DFT results

optB86b-vdW gives Cu2Al3 in P-3m1, trigonal (under +1.6% of biaxial strain in the (0001) plane) a N(E) within ~0.4 eV of E_F of 0.296 states/eV per atom.

GGA-PBEsol gives Ga substituting for Mn in Ba2Mn2Bi2O in P63/mmc (8.33% Ga) (remark: not the ground state) a N(E) within ~0.4 eV of E_F of 0.382 states/eV per atom, a spin polarization near the Fermi level of -34.25 %, a total magnetic moment per cell of 52.61 Bohr magnetons and a maximum site-projected spin moment of 3.509 Bohr magnetons.

GGA-PBE predicts that a Ga dopant on a Co site in MoCoAl10 in R-3, rhombohedral (1 in 4) has a N(E) within ~0.4 eV of E_F of 0.467 states/eV per atom.

LAK predicts that RuRhCoAl3 in Amm2, orthorhombic has a N(E) within ~0.4 eV of E_F of 0.243 states/eV per atom.

WC predicts that LaRhGe3 in I4mm has a N(E) within ~0.4 eV of E_F of 0.324 states/eV per atom.

GGA-PBE gives Ti2SiGe in C2/m (under +2.4% of biaxial strain in the (001) plane (on the ordered crystal's own axes)) a N(E) within ~0.4 eV of E_F of 0.615 states/eV per atom.

LDA predicts that a neutral Si monovacancy (site 3 of 6) in Si6CGe5 in P3m1, trigonal (36-atom cell) has a N(E) within ~0.4 eV of E_F of 0.201 states/eV per atom.

revPBE+D3(BJ) predicts that Sn2CGe in Cm, monoclinic has a N(E) within ~0.4 eV of E_F of 0.124 states/eV per atom.